Q: What does r2SCAN give for a (100)-oriented SnCu2Ca2 surface (space group C2/c, no. 15) (14.1 Å thick film)?
A: The mean nearest-neighbour distance is 2.717 Å, the slab thickness d between the centres of the outermost atoms is 12.40 Å and the shortest interatomic distance is 2.456 Å.

Q: What does PBEsol give for a (100)-oriented CoNb8 surface (space group I4/mmm, no. 139) (19.2 Å thick film)?
A: The mean nearest-neighbour distance is 2.699 Å, the slab thickness d between the centres of the outermost atoms is 17.38 Å and the shortest interatomic distance is 2.501 Å.

Task: estimate the HSE06 result for the (001) surface of Ba5Bi2O2 (space group C2/m) (15.5 Å film).
Answer: mean nearest-neighbour distance 2.737 Å, slab thickness d between the centres of the outermost atoms 14.50 Å and shortest interatomic distance 2.431 Å

Task: estimate the PBEsol result for the (10-10) surface of RuIr2Co2 (space group P-3m1) (6.9 Å film).
Answer: mean nearest-neighbour distance 2.448 Å, slab thickness d between the centres of the outermost atoms 5.857 Å and shortest interatomic distance 2.275 Å

Task: estimate the r2SCAN result for the (101) surface of Nb2VSi2 (space group P4/mbm) (12.4 Å film).
Answer: mean nearest-neighbour distance 2.471 Å, slab thickness d between the centres of the outermost atoms 11.75 Å and shortest interatomic distance 2.367 Å

Task: estimate the PBEsol result for the (100) surface of TaCo2Ni (space group I-4m2) (3.6 Å film).
Answer: mean nearest-neighbour distance 2.358 Å, slab thickness d between the centres of the outermost atoms 2.038 Å and shortest interatomic distance 2.333 Å

Task: estimate the r2SCAN result for a (10-10)-oriented InPdTi surface (space group P63/mmc, no. 194) (12.0 Å thick film).
Answer: mean nearest-neighbour distance 2.667 Å, slab thickness d between the centres of the outermost atoms 10.99 Å and shortest interatomic distance 2.589 Å

Q: What does PBEsol give for the (10-10) surface of ZnPbF6 (space group R-3) (4.6 Å film)?
A: The mean nearest-neighbour distance is 1.953 Å, the slab thickness d between the centres of the outermost atoms is 5.564 Å and the shortest interatomic distance is 1.763 Å.

Q: What does r2SCAN give for a (10-10)-oriented AuPt2Ba6 surface (space group P-31m, no. 162) (6.8 Å thick film)?
A: The mean nearest-neighbour distance is 2.994 Å, the slab thickness d between the centres of the outermost atoms is 4.570 Å and the shortest interatomic distance is 2.944 Å.

Task: estimate the HSE06 result for a (010)-oriented Ta2CaO6 surface (space group C2/m, no. 12) (5.7 Å thick film).
Answer: mean nearest-neighbour distance 1.898 Å, slab thickness d between the centres of the outermost atoms 4.742 Å and shortest interatomic distance 1.766 Å

Q: What does r2SCAN give for a (110)-oriented PtCo4Ir3 surface (space group P4mm, no. 99) (7.5 Å thick film)?
A: The mean nearest-neighbour distance is 2.491 Å, the slab thickness d between the centres of the outermost atoms is 5.969 Å and the shortest interatomic distance is 2.353 Å.

Task: estimate the PBEsol result for the (100) surface of MgAg2GeO4 (space group I-4) (10.0 Å film).
Answer: mean nearest-neighbour distance 1.894 Å, slab thickness d between the centres of the outermost atoms 9.403 Å and shortest interatomic distance 1.716 Å

Task: estimate the r2SCAN result for a (010)-oriented CuLa2Si2 surface (space group C2/m, no. 12) (8.4 Å thick film).
Answer: mean nearest-neighbour distance 2.620 Å, slab thickness d between the centres of the outermost atoms 6.783 Å and shortest interatomic distance 2.307 Å

Q: What does r2SCAN give for a (100)-oriented In2PdPtBa surface (space group P4/nmm, no. 129) (7.1 Å thick film)?
A: The mean nearest-neighbour distance is 2.798 Å, the slab thickness d between the centres of the outermost atoms is 5.243 Å and the shortest interatomic distance is 2.606 Å.

Task: estimate the PBEsol result for a (110)-oriented zircon-type HoAsO4 surface (5.0 Å thick film).
Answer: mean nearest-neighbour distance 1.792 Å, slab thickness d between the centres of the outermost atoms 4.441 Å and shortest interatomic distance 1.687 Å

Q: What does r2SCAN give for a (010)-oriented Ag3GeS4 surface (space group Pmn21, no. 31) (13.6 Å thick film)?
A: The mean nearest-neighbour distance is 2.332 Å, the slab thickness d between the centres of the outermost atoms is 11.88 Å and the shortest interatomic distance is 2.221 Å.

Task: estimate the r2SCAN result for the (001) surface of MgV5Ru6 (space group Immm) (18.9 Å film).
Answer: mean nearest-neighbour distance 2.535 Å, slab thickness d between the centres of the outermost atoms 17.12 Å and shortest interatomic distance 2.400 Å

Task: estimate the r2SCAN result for a (100)-oriented CuBaAs surface (space group I41md, no. 109) (6.6 Å thick film).
Answer: mean nearest-neighbour distance 2.662 Å, slab thickness d between the centres of the outermost atoms 4.927 Å and shortest interatomic distance 2.302 Å

Q: What does r2SCAN give for a (100)-oriented Al2GaPdLa surface (space group Imm2, no. 44) (8.6 Å thick film)?
A: The mean nearest-neighbour distance is 2.650 Å, the slab thickness d between the centres of the outermost atoms is 6.699 Å and the shortest interatomic distance is 2.445 Å.

Q: What does r2SCAN give for a (10-11)-oriented Ni3Cu2Ge2 surface (space group R-3m, no. 166) (10.1 Å thick film)?
A: The mean nearest-neighbour distance is 2.365 Å, the slab thickness d between the centres of the outermost atoms is 9.463 Å and the shortest interatomic distance is 2.231 Å.

Task: estimate the HSE06+D3 result for a sheet of MoWS2Se2 (space group C2/m, no. 12) (1-layer slab).
Answer: mean nearest-neighbour distance 2.429 Å, vertical height h between the lowest and highest atoms 3.215 Å, unit-cell parameter a 3.204 Å and lattice parameter b 5.549 Å

Q: What does r2SCAN give for the (110) surface of Ta5Rh4Pd (space group P4/mmm) (8.0 Å film)?
A: The mean nearest-neighbour distance is 2.655 Å, the slab thickness d between the centres of the outermost atoms is 5.989 Å and the shortest interatomic distance is 2.530 Å.

Task: estimate the r2SCAN result for a (001)-oriented Ag2Pd surface (space group Pnma, no. 62) (13.6 Å thick film).
Answer: mean nearest-neighbour distance 2.760 Å, slab thickness d between the centres of the outermost atoms 11.73 Å and shortest interatomic distance 2.701 Å

Q: What does PBEsol give for a (100)-oriented perovskite ScSmO3 surface (5.7 Å thick film)?
A: The mean nearest-neighbour distance is 2.050 Å, the slab thickness d between the centres of the outermost atoms is 4.594 Å and the shortest interatomic distance is 1.979 Å.